DFT results

[MACE-MPA-0 (machine-learned potential)] NaLiIr2O4 [P2/m]: VRH shear modulus G = 42.03 GPa, Hill Young's modulus E_H = 111.9 GPa, Hill-averaged Poisson ratio = 0.332, longitudinal acoustic velocity (polycrystalline average) = 4.278 km/s, polycrystalline transverse sound velocity = 2.147 km/s, θ_D from elastic constants = 323.4 K
[SevenNet-0 (machine-learned potential)] Mg2HfGeO6 [R3]: VRH shear modulus G = 72.61 GPa, Hill Young's modulus E_H = 187.0 GPa, elastic stiffness c11 = 280.9 GPa, elastic stiffness c12 = 124.6 GPa, elastic stiffness c13 = 79.08 GPa, elastic stiffness c33 = 215.6 GPa
[PET-OMat-S (machine-learned potential)] PtNiGeSi [Pm]: VRH shear modulus G = 56.70 GPa, Hill Young's modulus E_H = 151.3 GPa, Hill-averaged Poisson ratio = 0.334, longitudinal acoustic velocity (polycrystalline average) = 4.738 km/s, polycrystalline transverse sound velocity = 2.366 km/s, θ_D from elastic constants = 323.9 K
[PBE+D3(BJ)] HfSe2 [P63/mmc]: VRH shear modulus G = 18.73 GPa, Hill Young's modulus E_H = 48.62 GPa, total energy relative to the octahedrally coordinated 1T polytype = 177.3 meV/atom, Hill-averaged Poisson ratio = 0.298
[r2SCAN] bct silicon [I4/mmm]: VRH shear modulus G = 50.49 GPa, Hill Young's modulus E_H = 127.2 GPa, elastic stiffness c11 = 151.1 GPa, elastic stiffness c12 = 58.83 GPa, elastic stiffness c13 = 44.45 GPa [lab value: Si (Fd-3m): shear modulus = 64.1 GPa, Young's modulus = 165 GPa (bulk)]
[MACE-MPA-0 (machine-learned potential)] Sr2MoReO6 [Fm-3m]: VRH shear modulus G = 64.24 GPa, Hill Young's modulus E_H = 170.0 GPa, elastic stiffness c11 = 280.9 GPa, elastic stiffness c12 = 99.43 GPa, elastic stiffness c44 = 50.82 GPa, Hill-averaged Poisson ratio = 0.323
[PET-OMat-S (machine-learned potential)] Ag3PTe4 [I-42m]: VRH shear modulus G = 11.38 GPa, Hill Young's modulus E_H = 31.20 GPa, elastic stiffness c11 = 50.57 GPa, elastic stiffness c12 = 37.02 GPa, elastic stiffness c13 = 35.92 GPa, elastic stiffness c33 = 45.71 GPa
[r2SCAN] CuPt-ordered InGaAs2 [R3m]: VRH shear modulus G = 35.19 GPa, Hill Young's modulus E_H = 88.87 GPa, elastic stiffness c11 = 112.7 GPa, elastic stiffness c12 = 37.69 GPa, elastic stiffness c13 = 33.18 GPa, elastic stiffness c33 = 129.0 GPa
[rev-vdW-DF2] 6H-silicon carbide: VRH shear modulus G = 187.4 GPa, Hill Young's modulus E_H = 435.8 GPa, energy relative to the P-6m2 phase = -530.8 meV/atom, Hill-averaged Poisson ratio = 0.162, Vickers hardness (empirical model) = 28.30 GPa [lab value: shear modulus = 195 GPa (α (mainly 6H), ceramic, hot-pressed, Al-based sintering aid, ultrasonic wave speeds), Young's modulus = 470 GPa (6H, single crystal, 298 K, indentation on basal plane; platelets with minor 4H, indentation elastic recovery), Poisson's ratio = 0.169 (6H, 298 K, isotropic aggregate average from single-crystal elastic constants), Knoop hardness = 24.32 GPa (6H)]
[PET-MAD-S 1.6 (machine-learned potential)] TaSiC2 [P3m1]: VRH shear modulus G = 111.9 GPa, Hill Young's modulus E_H = 284.8 GPa, elastic stiffness c11 = 366.9 GPa, elastic stiffness c12 = 90.43 GPa, elastic stiffness c13 = 138.5 GPa, elastic stiffness c33 = 422.1 GPa
[PET-OMat-S (machine-learned potential)] AlB3N3P [Cm]: VRH shear modulus G = 138.3 GPa, Hill Young's modulus E_H = 341.3 GPa
[MACE-MPA-0 (machine-learned potential)] MnCdZn2O4 [Pm]: VRH shear modulus G = 29.18 GPa, Hill Young's modulus E_H = 80.65 GPa, Hill-averaged Poisson ratio = 0.382, longitudinal acoustic velocity (polycrystalline average) = 5.317 km/s, polycrystalline transverse sound velocity = 2.324 km/s, θ_D from elastic constants = 324.8 K
[PET-OMat-S (machine-learned potential)] zinc-blende TiC [F-43m]: VRH shear modulus G = 50.42 GPa, Hill Young's modulus E_H = 136.8 GPa, elastic stiffness c11 = 204.5 GPa, elastic stiffness c12 = 136.2 GPa, elastic stiffness c44 = 65.44 GPa, Hill-averaged Poisson ratio = 0.357 [lab value: TiC (Fm-3m): shear modulus = 186 GPa (single crystal, 298 K), Poisson's ratio = 0.19 (bulk value); TiC (fcc, Fm-3m): Young's modulus = 470 GPa]
[LDA] Ga2PSb [P-4m2]: VRH shear modulus G = 42.06 GPa, Hill Young's modulus E_H = 104.9 GPa, elastic stiffness c11 = 133.0 GPa, elastic stiffness c12 = 25.31 GPa, elastic stiffness c13 = 48.54 GPa, elastic stiffness c33 = 111.4 GPa
[SevenNet-l3i5 (machine-learned potential)] ZnV2P4O14 [P-1]: VRH shear modulus G = 27.21 GPa, Hill Young's modulus E_H = 71.03 GPa, Hill-averaged Poisson ratio = 0.305, longitudinal acoustic velocity (polycrystalline average) = 5.411 km/s, polycrystalline transverse sound velocity = 2.864 km/s, θ_D from elastic constants = 413.1 K
[PBE+D3(BJ)] Cd2HgS2Se [P3m1]: VRH shear modulus G = 14.34 GPa, Hill Young's modulus E_H = 39.48 GPa, elastic stiffness c11 = 78.44 GPa, elastic stiffness c12 = 43.66 GPa, elastic stiffness c13 = 38.44 GPa